DFT results

[CHGNet 0.3.0 (machine-learned potential)] ScZr2C3 in I4/mmm: volume = 13 Å³/atom
[PW91] HfZrV4N6 in C2/m: volume = 10 Å³/atom
[MACE-MPA-0 (machine-learned potential)] rhombohedral Hg₆YLu in #166: formation energy = -0.3 eV/atom
[GGA-PBE] tetragonal Zr₃BC₂ in #139, pressure: 16 GPa: lattice constant a = 3.291 Å, density = 6.790 g/cm³, mean distance from the Zr site to its 6 nearest neighbours = 2.325 Å
[GGA-PBEsol] trigonal Zn₅PbS₆ in #156: volume = 21 Å³/atom
[SevenNet-l3i5 (machine-learned potential)] orthorhombic Ru₂SrBaO₆ in #44, +2% (001) biaxial strain, out-of-plane dimension fixed: energy relative to the unstrained cell = 11.75 meV/atom, mean in-plane stress, positive in tension = 6.974 GPa
[PET-OMat-S (machine-learned potential)] monoclinic Al₃La₃N₂O₆ in #8, +1.2% [001] uniaxial strain: energy relative to the unstrained cell = 1.106 meV/atom, uniaxial stress, positive in tension = 1.871 GPa
[GGA-PBEsol] monoclinic NbTa₃Hf₂C₆ in #6, biaxially strained by -2% in the (001) plane: density of states within about 0.4 eV of the Fermi level = 0.283 states/eV per atom, energy relative to the unstrained cell = 18.25 meV/atom, mean in-plane stress, positive in tension = -13.04 GPa
[WC] monoclinic Al₂GaInN₄ in #6, biaxially strained by +1% in the (001) plane: hole mass (harmonic mean over directions) = 0.525 m_e
[GGA-PBEsol] Ta2Cr2CN3 in C2/m: volume = 9 Å³/atom
[DFT-LDA] NaCl-type ZrP, pressure: 7.5 GPa (remark: without LO-TO splitting): highest zone-center phonon = 368 cm-1
[GGA-PBE] monoclinic VSi₅C₅Sn in #8: density of states within about 0.4 eV of the Fermi level = 0.170 states/eV per atom, spin polarisation near the Fermi level = -15.60 %, largest spin moment on one atom = 0.392 μB
[r²SCAN] orthorhombic Co₂Ru₂MoTa in #44: magnetic moment = 0.6 μB/atom
[MACE-MPA-0 (machine-learned potential)] HfNbTi2O8 in Pmmm, -3.6% biaxial strain in the (001) plane: energy relative to the unstrained cell = 51.78 meV/atom, mean in-plane stress, positive in tension = -21.48 GPa
[GGA-PBE] orthorhombic AlInO₃ in #74, biaxially strained by +2% in the (010) plane: volume = 11 Å³/atom
[GGA-PBE] monoclinic BiCoTe in #10, -1.2% [100] uniaxial strain: lattice constant a = 5.457 Å, lattice constant b = 3.873 Å, lattice constant c = 6.436 Å, density = 9.673 g/cm³, mean distance to the nearest neighbour = 2.581 Å, shortest distance from Bi to its first shell of neighbours = 2.648 Å
[r²SCAN] CdCaCl₄, freestanding sheet: calculated smallest direct gap = 4.773 eV
[LDA (VWN)] tetragonal Gd₂MgGe₂ in #127: magnetic moment = 2.8 μB/atom
[GGA-PBE] ReMo₂S₅Se, freestanding sheet (remark: doubtful): work function = 3.9 eV
[GGA-PBE] tetragonal TaHfO₄ in #115: volume = 11 Å³/atom
[RPBE] tetragonal CdMg₂Cu₃P₄ in #111: density of states within about 0.2 eV of the Fermi level = 0.548 states/eV per atom
[PBE+rVV10L+U] orthorhombic MnCdTe₂ in #65, biaxially strained by +1% in the (100) plane: largest spin moment on one atom = 4.530 μB
[PET-OMat-S (machine-learned potential)] monoclinic Ni₃PtGe₂Si₂ in #6, biaxially strained by +2.4% in the (100) plane: volume = 14 Å³/atom
[PBE+D3(BJ)] trigonal SnVHf₂Se₈ in #164, strained +4.5% in shear between [112̄0] and [11̄00]: density of states within about 0.4 eV of the Fermi level = 0.311 states/eV per atom, spin polarisation near the Fermi level = 55.75 %, largest spin moment on one atom = 1.354 μB, energy relative to the unstrained cell = 5.700 meV/atom, shear stress = 1.799 GPa